Computed values

Q: What does HSE06 give for substitutional Ag in cubic diamond (C) (spin-polarized, total moment 2 μB at charge state -1 and 1 μB at charge state -2) (remark: the spin is unsure)?
A: The (1-/2-) level relative to the valence band maximum is 4.39 eV and the (1-/2-) level's depth below the conduction band minimum is 0.91 eV.

Q: What does DD-r2SCAN give for the As–B complex (As_Si–B_C) in 4H-SiC (lowest-energy structure taken separately for each charge) (remark: its two charges lie on unlike sites or axes; not checked against measurements)?
A: The (1+/0) level relative to the valence band maximum is 0.31 eV, the pressure coefficient of the (+1/0) transition level relative to the valence band maximum is 2 meV/GPa and the linear pressure coefficient of E_CBM − ε(+1/0) is 2 meV/GPa.

Q: What does DD-r2SCAN give for O on As's site next to Sn on Ga's site in zinc-blende GaAs (space group F-43m) (in its lowest form at each charge) (remark: the pair may not be bound)?
A: The (2+/0) level relative to the valence band maximum is 0.17 eV, the pressure coefficient of the (+2/0) transition level relative to the valence band maximum is -34 meV/GPa and the linear pressure coefficient of E_CBM − ε(+2/0) is 148 meV/GPa.

Q: What does r2SCAN give for the Lu–Sc complex (Lu_Hf–Sc_Hf) in monoclinic HfO2 (lowest-energy structure taken separately for each charge) (remark: the pair may not be bound; its two charges lie on unlike sites or axes; not checked against measurements)?
A: The (0/2-) level relative to the valence band maximum is 0.12 eV, the pressure coefficient of the (0/-2) transition level relative to the valence band maximum is -2 meV/GPa and the linear pressure coefficient of E_CBM − ε(0/-2) is 7 meV/GPa.

Q: What does HSE06 give for Cr on Al's site in zinc-blende AlAs (space group F-43m) (net spin 2 μB at charge +1 and 3 μB at charge 0) (remark: may be a broken-symmetry spin state)?
A: The (1+/0) level relative to the valence band maximum is 0.34 eV and the (1+/0) level's depth below the conduction band minimum is 1.74 eV.

Task: estimate the DD-r2SCAN result for a Te atom occupying an O lattice site in ZnO (net magnetization 0 μB (q = +4), 1 μB (q = +3), metastable geometry for q = +3) (remark: the same atoms are lower as another defect; one charge is never the lowest (negative U); an unsure charge correction).
Answer: (4+/3+) level relative to the valence band maximum 0.80 eV and (4+/3+) level's depth below the conduction band minimum 2.55 eV

Q: What does G0W0 from r2SCAN + r2SCAN+rVV10 relaxation energies give for Ti at an interstitial site in 1T-HfS2 (remark: a lower state may be missing; not converged with the cell's size; less sure for a partly filled d or f shell; a charge may not be stable; the guest may have taken a host atom's site; not checked against measurements)?
A: The (4+/3+) level relative to the valence band maximum is 0.85 eV.

Task: estimate the r2SCAN with HSE06 band edges result for a Gd atom occupying a Nb lattice site in B-Nb2O5 (space group C2/c) (remark: the host's gap is unsure; the carriers probably lie mostly on the host's atoms; 4f levels left out).
Answer: (0/2-) level relative to the valence band maximum 1.33 eV

Task: estimate the HISS result for the Al vacancy in theta-Al2O3 (Al site type: 4 × O at mean 1.77 Å, spin polarization 3 μB at q = +2 and 2 μB at q = +1) (remark: the same atoms are lower as another defect; the spin is unsure; this method missed its lab check).
Answer: (2+/1+) level relative to the valence band maximum 0.54 eV and (2+/1+) level's depth below the conduction band minimum 7.30 eV

Task: estimate the dielectric-dependent range-separated hybrid r2SCAN result for substitutional F at the S site in a freestanding 2H-WS2 monolayer under a compressive biaxial strain of 2% (remark: such values missed their lab check).
Answer: (1+/0) level relative to the valence band maximum 1.56 eV, (1+/0) level's depth below the conduction band minimum 1.56 eV, CTL (+1/0) w.r.t. vacuum -4.80 eV, (0/1-) level relative to the valence band maximum 2.47 eV, (0/1-) level's depth below the conduction band minimum 0.65 eV and CTL (0/-1) w.r.t. vacuum -3.89 eV

Task: estimate the r2SCAN result for the H–O complex (H_i–O_i) in zinc blende Si0.5Ge0.5 (space group F-43m) (chemically ordered alloy, total spin moment of 1 μ_B in the 0 charge state and 0 μ_B in the -1 charge state) (remark: one charge is never the lowest (negative U); this method missed its lab check).
Answer: (0/1-) level relative to the valence band maximum 0.25 eV and (0/1-) level's depth below the conduction band minimum 0.53 eV

Q: What does HISS give for the B–Fe complex (B_Ga–Fe_Ga) in GaN (spin-polarized, total moment 4 μB at charge state +1 and 5 μB at charge state 0) (remark: may be a broken-symmetry spin state; this method missed its lab check)?
A: The (1+/0) level relative to the valence band maximum is 0.71 eV and the (1+/0) level's depth below the conduction band minimum is 3.35 eV.

Task: estimate the DD-RSH-CAM result for a Bi atom occupying a Ca lattice site in cubic CaF2 (remark: spin-orbit coupling matters here, and is left out; the host's gap may be too wide).
Answer: (1+/1-) level relative to the valence band maximum 9.80 eV, (1+/1-) level's depth below the conduction band minimum 3.55 eV, (1-/2-) level relative to the valence band maximum 10.19 eV, (1-/2-) level's depth below the conduction band minimum 3.15 eV, (2-/3-) level relative to the valence band maximum 10.86 eV and (2-/3-) level's depth below the conduction band minimum 2.49 eV

Task: estimate the HSE06 result for a Sr atom occupying a Sc lattice site in cubic Sc2O3 (8a site, CN = 6 (O), d_avg = 2.12 Å) (remark: the host's gap may be too narrow; not checked against measurements).
Answer: (1+/1-) level relative to the valence band maximum 0.95 eV and (1+/1-) level's depth below the conduction band minimum 4.76 eV

Task: estimate the HSE06 on r2SCAN geometries result for an extra W atom in amorphous Ta3N5 (mean over cells' lowest sites) (remark: not checked against measurements; a learned potential made the glass; charge or spin leaves the guest in some cells; an electronic state is unsure; a charge between them is left out, as it didn't stay on the guest).
Answer: (6+/4+) level relative to the valence band maximum 1.65 eV

Task: estimate the DD-PBE0 on r2SCAN geometries result for an extra Ag atom in organosilicate glass (SiCOH) with one methyl group to three Si (mean over cells' lowest sites) (remark: not checked against measurements; the glass is a bond-switching model).
Answer: (2+/1+) level relative to the valence band maximum 1.63 eV, (1+/0) level relative to the valence band maximum 6.35 eV and (0/1-) level relative to the valence band maximum 7.62 eV

Q: What does r2SCAN with HSE06 band edges give for Ar at an interstitial site in C-type La2O3 (remark: the carriers may be the host's own; a lower state may be missing; r2SCAN misplaces the host's 4f levels; a charge may not be stable; the host's gap may be too narrow; the carriers probably lie mostly on the host's atoms; the guest may have taken a host atom's site)?
A: The (2+/0) level relative to the valence band maximum is 0.32 eV and the (2+/0) level's depth below the conduction band minimum is 4.60 eV.

Q: What does DD-RSH-CAM give for a W atom occupying a Ge lattice site in ordered GeSe0.25S0.75 (space group P-1) (chemically ordered alloy, 2i site, 3 S neighbors, mean bond length 2.44 Å) (remark: spin-orbit coupling matters here, and is left out; less sure for a partly filled d or f shell; a charge may not be stable)?
A: The (0/1-) level relative to the valence band maximum is 1.09 eV, the (0/1-) level's depth below the conduction band minimum is 0.48 eV, the (1-/2-) level relative to the valence band maximum is 1.31 eV and the (1-/2-) level's depth below the conduction band minimum is 0.26 eV.

Q: What does DD-RSH-CAM give for a Ti atom occupying a Hf lattice site in ordered Hf0.5Zr0.5O2 (space group P21) (chemically ordered alloy) (remark: less sure for a partly filled d or f shell; a charge may not be stable; the carriers may be the host's own; this method missed its lab check)?
A: The (2-/4-) level relative to the valence band maximum is 6.51 eV and the (2-/4-) level's depth below the conduction band minimum is 0.21 eV.

Task: estimate the HISS result for the F–F complex (F_O–F_i) in InGaZnO4 (space group P2/m) (ordered-cation cell, O site, neighbours 2 Ga + 2 Zn, d_avg = 1.99 Å, M = 2 μB (q = +2), M = 1 μB (q = +1), metastable at q = +1) (remark: this method missed its lab check).
Answer: (2+/1+) level relative to the valence band maximum 0.64 eV and (2+/1+) level's depth below the conduction band minimum 3.41 eV

Q: What does r2SCAN+rVV10 on r2SCAN geometries give for an excess Sc atom dissolved in fluorosilicate glass (SiOF) at 7% F (averaged over cells with only the lowest-energy site of each counted) (remark: not checked against measurements; the glass is a bond-switching model)?
A: The (3+/2+) level relative to the valence band maximum is 1.47 eV, the (2+/1+) level relative to the valence band maximum is 2.24 eV and the (1+/0) level relative to the valence band maximum is 4.91 eV.

Task: estimate the HSE06 result for interstitial Pd in ZrSiO4 (space group I41/amd) (remark: a lower state may be missing; less sure for a partly filled d or f shell; the host's gap may be too narrow; this method missed its lab check).
Answer: (1+/0) level relative to the valence band maximum 3.50 eV, (1+/0) level's depth below the conduction band minimum 2.95 eV, (0/2-) level relative to the valence band maximum 5.46 eV and (0/2-) level's depth below the conduction band minimum 1.00 eV

Task: estimate the DD-RSH-CAM result for a Cu atom occupying a Zr lattice site in baddeleyite (ZrO2) (remark: less sure for a partly filled d or f shell; this method missed its lab check).
Answer: (1+/2-) level relative to the valence band maximum 1.95 eV and (1+/2-) level's depth below the conduction band minimum 4.37 eV

Q: What does G0W0 from r2SCAN + r2SCAN relaxation energies give for Co at an interstitial site in Aurivillius-phase SrBi2Ta2O9 (space group Cmc21) (remark: a lower state may be missing; less sure for a partly filled d or f shell; the host's gap is unsure; not converged with the cell's size; not checked against measurements)?
A: The (2+/1+) level relative to the valence band maximum is 2.63 eV.

Task: estimate the r2SCAN+rVV10 result for Sn on W's site beside an adatom of H in free-standing monolayer 2H-WSe2 (remark: the same atoms are lower as another defect; such values missed their lab check).
Answer: (1+/0) level relative to the valence band maximum 0.13 eV, (1+/0) level's depth below the conduction band minimum 1.57 eV, CTL (+1/0) w.r.t. vacuum -5.22 eV, (0/1-) level relative to the valence band maximum 0.91 eV, (0/1-) level's depth below the conduction band minimum 0.79 eV and CTL (0/-1) w.r.t. vacuum -4.43 eV

Task: estimate the DD-r2SCAN result for the Sn–H complex (Sn_Si–H_i) in alpha-quartz SiO2 (lowest-energy structure taken separately for each charge) (remark: not checked against measurements).
Answer: (1+/0) level relative to the valence band maximum 6.03 eV, pressure coefficient of the (+1/0) transition level relative to the valence band maximum 147 meV/GPa and linear pressure coefficient of E_CBM − ε(+1/0) -18 meV/GPa

Q: What does HSE06 give for the C–Fe complex (C_Si–Fe_i) in Si (net magnetization 3 μB (q = +1), 2 μB (q = 0), metastable geometry for q = 0) (remark: the pair isn't bound at some charges)?
A: The (1+/0) level relative to the valence band maximum is 1.02 eV and the (1+/0) level's depth below the conduction band minimum is 0.13 eV.

Q: What does DD-r2SCAN give for the Al–Al complex (Al_Ge–Al_Ge) in Ge (spin-polarized, total moment 1 μB at charge state -1 and 0 μB at charge state -2) (remark: the pair isn't bound at some charges)?
A: The (1-/2-) level relative to the valence band maximum is 0.31 eV and the (1-/2-) level's depth below the conduction band minimum is 0.39 eV.

Task: estimate the DD-r2SCAN result for a vanadium atom occupying an Al lattice site in rhombohedral perovskite LaAlO3 (lowest-energy structure taken separately for each charge) (remark: not checked against measurements).
Answer: (1+/0) level relative to the valence band maximum 3.03 eV

Task: estimate the HISS result for Na on Al's site in wurtzite AlN (space group P63mc) (net spin 2 μB at charge +2 and 3 μB at charge +1) (remark: the spin is unsure; may be a broken-symmetry spin state; this method missed its lab check).
Answer: (2+/1+) level relative to the valence band maximum 0.59 eV and (2+/1+) level's depth below the conduction band minimum 6.02 eV

Task: estimate the DD-RSH-CAM result for interstitial Au in tetragonal BaTiO3 (space group P4mm) (remark: the perfect host is probably unstable at 0 K; a lower state may be missing; spin-orbit coupling matters here, and is left out; less sure for a partly filled d or f shell; this method missed its lab check).
Answer: (3+/1+) level relative to the valence band maximum 2.74 eV and (3+/1+) level's depth below the conduction band minimum 1.57 eV

Task: estimate the HSEsol result for the Zr–vacancy complex (Zr_Y–V_O) in cubic Y2O3 (lowest-energy structure taken separately for each charge) (remark: the spin is unsure; not checked against measurements).
Answer: (0/1-) level relative to the valence band maximum 5.34 eV, pressure coefficient of the (0/-1) transition level relative to the valence band maximum 20 meV/GPa and linear pressure coefficient of E_CBM − ε(0/-1) 7 meV/GPa